Li14Ba8Sr9H48 (Fm-3m) was studied in DFT-r2SCAN, where its ρ_calc equals 3.42 g/cc and its cohesive energy (E_coh) equals 2.68 eV per atom.
orthorhombic YAgF4 (Pnma, no. 62) was studied in DFT-r2SCAN, where its ρ_calc equals 5.79 g/cc, its energy above the lowest-energy combination of other phases equals -9 meV atom⁻¹ and its cohesive energy (E_coh) equals 5.12 eV per atom.
Within DFT-r2SCAN, orthorhombic Au7Al4S10 (Ibam, no. 72) is found to have a ρ_calc of 6.33 g/cc, an energy above the lowest-energy combination of other phases of 59 meV atom⁻¹, a cohesive energy (E_coh) of 3.85 eV per atom and a N(E_F) of 0.27 per eV per atom.
Within DFT-r2SCAN, LaPd2Pb (Fm-3m) is found to have a ρ_calc of 10.53 g/cc, an energy above the lowest-energy combination of other phases of 91 meV atom⁻¹, a cohesive energy (E_coh) of 4.42 eV per atom and a N(E_F) of 0.75 per eV per atom.
Within DFT-r2SCAN, tetragonal Mn8Ga2Al7Sn (P4/nmm, no. 129) is found to have a ρ_calc of 5.45 g/cc, an energy above the lowest-energy combination of other phases of 28 meV atom⁻¹, a cohesive energy (E_coh) of 3.58 eV per atom and a N(E_F) of 0.37 per eV per atom.
Within DFT-r2SCAN, tetragonal Fe9Ni8Te4 (P4/m, no. 83) is found to have a ρ_calc of 7.76 g/cc, an energy above the lowest-energy combination of other phases of 124 meV atom⁻¹, a cohesive energy (E_coh) of 4.21 eV per atom and a N(E_F) of 0.70 per eV per atom.
monoclinic Pt2SnSi (P2_1/m, no. 11) was studied in DFT-PBEsol, where its ρ_calc equals 12.78 g/cc, its energy above the lowest-energy combination of other phases equals 47 meV atom⁻¹ and its N(E_F) equals 0.35 per eV per atom.
orthorhombic AgInTeS (I2_12_12_1, no. 24) was studied in r2SCAN+rVV10, where its ρ_calc equals 5.59 g/cc, its energy above the lowest-energy combination of other phases equals 44 meV atom⁻¹ and its cohesive energy (E_coh) equals 3.26 eV per atom.